First-principles data

| Crystal | Symmetry | System | Theory | Remark | Surface energy per unit area [J/m²] |
|---|---|---|---|---|---|
| ScNbFeAl₃ | R-3m, rhombohedral | (10-14)-oriented surface | DFT-r2SCAN | - | 1.79 |
| NaCaAlTeO6 | R3 | (02-21) surface | DFT-r2SCAN | may be polar | 1.48 |
| ordered AlAs₀.₂P₀.₈ | Cmc2₁, orthorhombic | (530)-oriented surface | r2SCAN+rVV10 | - | 1.03 |
| Mg₂Cu₃Be | P4₃32, cubic | (211)-oriented surface | DFT-r2SCAN | - | 1.58 |
| Sc₂NiAs | Amm2, orthorhombic | (001)-oriented surface, treated as non-magnetic | DFT-r2SCAN | - | 1.23 |
| Mg2PN3 | Cmc21 | (110) surface | DFT-r2SCAN | - | 1.87 |
| Nb3Al2C | P4132 | (111) surface | r2SCAN+rVV10 | - | 2.74 |
| LuCoO3 perovskite | Pnma | (301) surface, no spin | DFT-r2SCAN | may be polar | 2.02 |